{"compound": "individual Ir adatom on Ni(111) at +1.5% (tensile) in-plane biaxial strain", "method": "transition-state theory on r²SCAN+rVV10 with RPBE's prefactor", "remark": "not checked against measurements; only a scale, as the barrier is under 3 kT", "rate per path of hopping in the easiest direction (100 °C) [s⁻¹]": 1.7e+11, "rate per path of hopping in the easiest direction (250 °C) [s⁻¹]": 3.4e+11, "rate per path of hopping in the easiest direction (400 °C) [s⁻¹]": 5e+11}
{"compound": "polar Pca2_1 Hf0.5Zr0.5O2(001) slab between the (110) faces of two molybdenum electrodes shorted together", "system": "8 cation planes thick, ordered alloy, bcc Mo strained to fit the film, abrupt single-domain model, polarization counted from cubic fluorite, with Mg in place of all the outermost cations and 1 O removed for each outermost cation at its top interface, polarized toward the top interface", "method": "r²SCAN+rVV10", "remark": "not checked against measurements; the film became distorted at an interface", "shift of the top interface's electron barrier from the stoichiometric interface's [eV]": 0.81}
{"compound": "non-crystalline In-Zn oxide of metal composition In:Zn = 5:1", "system": "O atom (bonded to 2 In and 2 Zn; 2.93 Å from the defect) at an O vacancy holding two H (charge 0; as two H on metals; the missing O was bonded to 3 In; nearest metals In at 2.0 Å, In at 2.3 Å, In at 2.5 Å, Zn at 2.9 Å and In at 3.4 Å)", "method": "LAK on r²SCAN geometries", "remark": "such values missed their lab check; a learned potential made the glass", "quadrupole coupling C_Q of ¹⁷O [MHz]": -0.93}
{"compound": "cubic SiC (3C, F-43m) with 3.12% of the carbon atoms replaced by manganese (1.5×10²¹ cm⁻³)", "system": "supercell with periodic neutral dopants, lattice constants from r2SCAN for the undoped host, m site, no spin-orbit", "method": "HSE06 on r²SCAN geometries", "remark": "not checked against measurements; another form is close in energy, and other methods may prefer it", "calculated mean energy of the second-lowest minority-spin impurity band in the gap (above the valence band edge) [eV]": 0.65, "calculated bottom of the second-lowest minority-spin impurity band in the gap (above the valence band edge) [eV]": 0.54, "calculated top of the second-lowest minority-spin impurity band in the gap (above the valence band edge) [eV]": 0.74, "filling of the second-lowest minority-spin impurity band in the gap [%]": 100, "share on Mn of the second-lowest minority-spin impurity band in the gap [%]": 50, "share on Mn's neighbors of the second-lowest minority-spin impurity band in the gap [%]": 16}
{"compound": "single Pt adatom on W(110) with both in-plane lattice constants reduced by 1.5%", "method": "DFT (PBEsol)", "remark": "the same calculation in r2SCAN+rVV10 missed its lab check on metal adatoms", "adsorption energy from the free atom (negative if bound) [eV]": -7.106}
{"compound": "C2H5 adsorbed on Mo(110) already carrying 5.3 Br adatoms per square nanometre", "system": "in-plane cell area 1.12 nm²", "method": "RPBE//rev-vdW-DF2", "remark": "the same calculation in rev-vdW-DF2 missed its lab check on clean surfaces; the layer rearranges into a higher form than its reference, and a lower one may exist", "formation energy (against CH4(g) and H2(g)) [eV]": 2.19, "change in adsorption energy from the clean surface (positive if weaker) [eV]": 0.87}
{"compound": "wurtzite GaN", "space_group": "P63mc", "system": "Cd on Ga's site next to a vacancy of Ga, net spin 0 μB at charge 0 and 1 μB at charge -1, in a metastable form at charge -1", "method": "DD-r²SCAN", "remark": "the same atoms are lower as another defect; a lower electronic state was found; such values missed their lab check", "emission width at 0 K (electron capture at charge 0) [eV]": 0.45, "emission width at 0 K (hole capture at charge -1) [eV]": 0.44}
{"compound": "alpha-quartz germanium oxide", "space_group": "P3121", "system": "complex formed by the O vacancy and Ge-site Hf, charge +2, atom: Hf with 6 O at 1.89 to 2.65 Å, part of the defect", "method": "r²SCAN ΔSCF", "remark": "such values missed their lab check, which had only other elements; the frozen core may make Hf's shifts 10 to 20% too large", "core-level Hf 4f binding-energy shift (relative to Hf on Ge's site at charge 0) [eV]": 1.42, "initial-state part of the Hf 4f shift (relative to Hf on Ge's site at charge 0) [eV]": 1.47, "final-state (screening) part of the Hf 4f shift (relative to Hf on Ge's site at charge 0) [eV]": -0.05}
{"compound": "reaction Ti(C6H6)2(gas) + 2 SiH3CH3(gas) ⟶ TiSi2(solid) + 2 C6H6(gas) + 2 H2(gas) + 2 CH4(gas)", "method": "ωB97M-V with measured sublimation enthalpies and rev-vdW-DF2's formation energy of the solid", "remark": "this method missed its lab check", "reaction enthalpy at 298 K [eV]": -3.17}
{"compound": "clean RuO2(110) slab", "system": "etch step CCl4(g) → CCl3 (on 1 Ru) + Cl (on 1 Ru), where the CCl3 is held only through its Cl, with no bond from its C to the surface (CCl4 breaking its C-Cl bond), surface area of 1.18 nm² per cell", "method": "r²SCAN+rVV10", "remark": "r2SCAN+rVV10's magnetism here may be an artefact", "zero-point correction to the activation barrier (from the adsorbed state) [eV]": -0.03, "zero-point correction to the transition-state energy (relative to the separated reactants) [eV]": 0.01, "zero-point correction to the adsorption energy before reaction [eV]": 0.04}
{"compound": "AlN(10-10), with one OH on each top Al and one H on each top N", "system": "band of the torsion of OH bonded to Al (one mode per cell) at the reacting site after the step O-H* + SiMe3(NMe2) → O-SiMe3* + HNMe2, 0.9 nm² cell", "method": "r²SCAN+rVV10", "remark": "not checked against measurements; the product may have lower forms; less sure, as it couples to atoms that were held", "infrared intensity (per cell, field normal to the surface) [km/mol]": 8.1}
{"compound": "zinc-blende GaSb", "space_group": "F-43m", "system": "vacancy of Ga next to a vacancy of Sb, in its lowest form at each charge", "method": "r2SCAN meta-GGA", "remark": "not checked against measurements", "relaxation volume (charge 0) [Å³]": -0.5, "slope of the formation energy with tensile biaxial strain in the (001) plane (charge 0) [meV/%]": 2, "slope of the formation energy with tensile strain under uniaxial stress along [110] (charge 0, minimum over orientations) [meV/%]": -12, "slope of the formation energy with tensile strain under uniaxial stress along [110] (charge 0, maximum over orientations) [meV/%]": 14}
{"compound": "pristine α-Al2O3(0001)", "system": "C atom (bonded to 3 H and N; one of 6 alike) of intact adsorbed Al(NMe2)3, surface coverage 0.73 nm⁻²", "method": "PBEsol ΔSCF on r²SCAN+rVV10 geometries", "remark": "not checked against measurements; partly dissociated, with a bond stretched by over 18%", "core-level C 1s binding-energy shift (relative to C bonded to 3 H and N in gaseous Al(NMe2)3) [eV]": -0.45}
{"compound": "H transfer from adsorbed SiH3CH3 to the Ni/Si-terminated NiSi(010) surface (unit cell with b < a < c) to give SiH2CH3* and H*", "method": "harmonic transition-state theory on rev-vdW-DF2", "remark": "this method missed its lab check on barriers; a bond is so stretched that an adsorbate may be little more than its pieces; the barrier may be too low, as DFT didn't follow the whole path", "log10 of the backward rate constant in s⁻¹ (300 °C, per site at unit coverages)": 5.9}
{"compound": "HfO2 (hafnium dioxide)", "space_group": "Pca21", "system": "complex formed by a H interstitial defect and O-site C, charge +3, at a 3-fold site of O, C1 symmetry, local vibrational mode: the 4th highest of 5, mainly a stretch of O-C", "method": "r2SCAN meta-GGA", "share of the mode's kinetic energy (on the defect's C)": 0.61, "share of the mode's kinetic energy (on an O 1.44 Å from the defect's C)": 0.30, "share of the mode's kinetic energy (on an O 1.46 Å from the defect's C)": 0.07}
{"compound": "HfZrO4", "space_group": "Pc", "system": "Ga on Hf's site next to a vacancy of O, polar orthorhombic phase, Hf and Zr in alternate (001) planes, charge 0, spin 1/2, on the O site with 2 Hf and 1 Zr at a mean 2.11 Å, about C1 symmetry, nucleus: Zr with 6 O at 2.01 to 2.19 Å, 3.98 Å from the atom with the most spin", "method": "HSE06 hybrid DFT", "remark": "this charge is never the stable one; the isotropic part lacks core polarization", "axial ⁹¹Zr hyperfine coupling b (A∥ = a + 2b) [MHz]": -3.14}
{"compound": "an O vacancy near the interface of amorphous HfO2 on amorphous SiO2 (model 2)", "system": "5.3 Å into the amorphous SiO2 from interface 1, total charge 0, reaction: Si-Si + a free H atom → Si• + H-Si, or a bridge of H", "method": "r²SCAN+rVV10 + transition-state theory with a kT/h prefactor", "remark": "one path at one site in one model; not checked against measurements", "log10 of the zero-point-corrected reverse rate per second (at 125 °C)": -7.7, "log10 of the zero-point-corrected reverse rate per second (at 400 °C)": 0.9}
{"compound": "amorphous Ga-Zn oxide (Ga:Zn = 1:1)", "system": "O atom (bonded to 1 Ga and 3 Zn; 3.42 Å from the defect) at interstitial H (charge -1; as H on metal; nearest metals Ga at 1.6 Å, Zn at 2.2 Å, Ga at 2.5 Å, Zn at 2.9 Å and Zn at 3.0 Å)", "method": "r2SCAN meta-GGA", "remark": "not checked against measurements; a learned potential made the glass; usually not the lowest form at this charge; without the cell's charged background, about 0.2 eV higher per unit of positive charge; with the core hole its sign may differ", "initial-state O 1s binding-energy shift (relative to its element's mean in the defect-free film) [eV]": -0.25, "initial-state O 1s binding-energy shift (relative to the same atom without the defect) [eV]": -0.13}
{"compound": "gaseous InH2(NMe3)", "system": "name: dihydrido(trimethylamine)indium", "method": "binary-encounter-Bethe (BEB) theory on G0W0 levels//ωB97X-D3(BJ)", "remark": "not checked against measurements", "electron energy at the peak of the ionization cross section [eV]": 71}
{"compound": "Si0.5Ge0.5(100)-(2×1):H (one H per dimer atom)", "system": "etch step (*Ge)(*GeH)(*Si)Si(OH) + H2O(g) → (*Ge)(*Si)Si(OH)2 + *GeH2 (H2O breaking the Si-Ge dimer bond), 1.22 nm² surface cell, reaction at Si breaking its 2.46 Å bond, initial-state bond distances 1.66 Å (O), 2.36 Å (Si), 2.40 Å (Ge) and 2.46 Å (Ge)", "method": "RPBE//r²SCAN+rVV10", "remark": "not checked against measurements; one random arrangement of the alloy", "adsorption energy before reaction (negative if bound) [eV]": -0.15}
{"compound": "non-crystalline Ga-Zn oxide of metal composition Ga:Zn = 2:1", "system": "Ga atom (bonded to 5 O at 1.82 to 2.03 Å), pristine, quenched model 3", "method": "r²SCAN with semicore states", "remark": "such values missed their lab check; a learned potential made the glass", "quadrupole coupling C_Q of ⁷¹Ga [MHz]": -13.7}
{"compound": "F-43m SiGe containing 3.7×10²⁰ cm⁻³ of Mn_Ge defects (1.56% of Ge sites)", "system": "ordered alloy phase, periodic dopants in the neutral charge state, undoped r2SCAN lattice vectors, spin-orbit effects omitted", "method": "TASK on r²SCAN geometries", "remark": "not checked against measurements; its carriers are neither clearly free nor bound; the valence band edge is ill-defined", "calculated mean energy of the majority-spin impurity band in the gap (above the valence band edge) [eV]": 0.28, "calculated bottom of the majority-spin impurity band in the gap (above the valence band edge) [eV]": 0.04, "calculated top of the majority-spin impurity band in the gap (above the valence band edge) [eV]": 0.49, "filling of the majority-spin impurity band in the gap [%]": 5, "share on Mn of the majority-spin impurity band in the gap [%]": 21, "share on Mn's neighbors of the majority-spin impurity band in the gap [%]": 21}
{"compound": "melt-quenched amorphous InGaZnO4 (quench rate 270 K/ps)", "system": "O atom (neighbours Ga at 2.01 Å (which has 5 O), In at 2.11 Å (5 O), In at 2.17 Å (6 O); 2.05 Å from the defect) at an O vacancy (charge +2; the missing O was bonded to 3 In and 1 Ga; nearest metals In at 2.0 Å, In at 2.2 Å, Ga at 2.8 Å, In at 2.8 Å and In at 3.5 Å), broadening width 1 eV, energies corrected to reproduce the experimental peak in ZnO", "method": "LAK with a full core hole on r²SCAN geometries", "remark": "not checked against measurements; a learned potential made the glass; the structure isn't a minimum in HSE06; includes a lasting rearrangement of the glass", "peak cross-section of the O K-edge absorption (1st of 3 peaks) [Mb]": 0.92, "peak cross-section of the O K-edge absorption (2nd of 3 peaks) [Mb]": 0.60, "peak cross-section of the O K-edge absorption (3rd of 3 peaks) [Mb]": 0.40}
{"compound": "HF2⁻ attack on an Y(OH)F(H2O)-OY(OH)2(H2O) cluster representing Y2O3 with Y–O bond rupture in aqueous medium", "system": "pathway with the entering group first bound to the metal, at 1 M etchant with 3 more explicit waters", "method": "LC-ωPBE-D3(BJ)/SMD//B3LYP-D4", "remark": "this method missed its lab check; includes the metal's uptake of water; the metal may hold too few waters; forms with a further bridge, which can be much lower, were left out", "Gibbs energy of the product complex relative to the separated reactants (25 °C) [kJ/mol]": -107.1}
{"compound": "gaseous TeH(NiPr2)", "system": "name: (diisopropylamido)hydridotellurium", "method": "binary-encounter-Bethe (BEB) theory on G0W0 levels//ωB97X-D3(BJ)", "remark": "not checked against measurements", "total electron-impact ionization cross section at 10 eV [Å²]": 0.963, "total electron-impact ionization cross section at 12 eV [Å²]": 2.10, "total electron-impact ionization cross section at 15 eV [Å²]": 5.11, "total electron-impact ionization cross section at 20 eV [Å²]": 11.1, "total electron-impact ionization cross section at 30 eV [Å²]": 19.4, "total electron-impact ionization cross section at 50 eV [Å²]": 25.4}
{"compound": "S-adsorbed Ge(100) (θ = 3.1 S/nm², clean starting surface: p(2×2), buckled dimers)", "system": "reaction H2S(g) → S(surface) + H2(g), surface area of 1.28 nm² per cell", "method": "RPA@PBEsol//r²SCAN+rVV10", "remark": "r2SCAN+rVV10 missed its lab check on metals; a rebuilt layer, which a real surface needn't reach", "mean reaction energy (from zero up to this coverage) [eV]": -0.90}
{"compound": "individual W adatom on Ta(110) at +1.5% (tensile) in-plane biaxial strain", "method": "r²SCAN+rVV10", "distance to the nearest Ta atom (at the easiest hop's saddle) [Å]": 2.43, "height above the clean surface's outermost atom (at the easiest hop's saddle) [Å]": 1.80, "Bader charge (at the easiest hop's saddle) [e]": -0.59, "magnitude of its Hirshfeld spin moment (at the easiest hop's saddle) [μB]": 0.53}
{"compound": "reaction Ru(C6H6)(tmm)* → Ru(tmm)* + C6H6* on Ru(0001) precovered with 10.1 O per nm²", "system": "1.59 nm² cell, tmm: trimethylenemethane", "method": "r²SCAN+rVV10//rev-vdW-DF2", "remark": "the same calculation in rev-vdW-DF2 missed its lab check on clean surfaces' barriers; the path may rise further; only an estimate, as no saddle converged", "activation barrier from the adsorbed reactant [eV]": 0.73, "energy of the transition state relative to the gas-phase reactant [eV]": -0.65}
{"compound": "ZrSSe/SnS2 van der Waals bilayer in AbC BcA stacking, upper ZrSSe layer with S facing SnS2, Se facing vacuum and Zr in between", "system": "registry given bottom first, anions in caps, strained to a shared lattice constant a", "method": "r²SCAN+rVV10", "remark": "not checked against measurements", "valence band maximum relative to the vacuum above (at Γ) [eV]": -6.159, "share of the valence band maximum on layer 1 from the bottom [%]": 0.00, "share of the valence band maximum on layer 2 from the bottom [%]": 100, "conduction band minimum relative to the vacuum above (at M) [eV]": -5.372, "share of the conduction band minimum on layer 1 from the bottom [%]": 47, "share of the conduction band minimum on layer 2 from the bottom [%]": 53}
{"compound": "gaseous TeOCl", "system": "name: chlorooxotellurium", "method": "G0W0@ωB97X-D3(BJ)//ωB97X-D3(BJ)", "remark": "not checked against measurements", "binding energy of occupied level 13 (counted from the highest, with levels of like energy grouped) [eV]": 28.7, "binding energy of occupied level 14 (counted from the highest, with levels of like energy grouped) [eV]": 29.6}
{"compound": "a single Re adatom on bare MgO(100)", "method": "r²SCAN+rVV10", "distance to the nearest O atom (at the easiest hop's saddle) [Å]": 2.57, "height above the clean surface's outermost atom (at the easiest hop's saddle) [Å]": 2.20, "Bader charge (at the easiest hop's saddle) [e]": -0.13, "magnitude of its Hirshfeld spin moment (at the easiest hop's saddle) [μB]": 4.64}
{"compound": "beta-gallia", "system": "complex formed by Ga-site Li and Ga-site Ca, charge -1, on the Ga site with 4 O at 1.84 to 1.87 Å and the Ga site with 6 O at 1.94 to 2.07 Å, atom: Ca with 7 O at 2.16 to 2.89 Å, part of the defect", "method": "r2SCAN meta-GGA", "Bader charge of Ca (ground state) [e]": 1.58}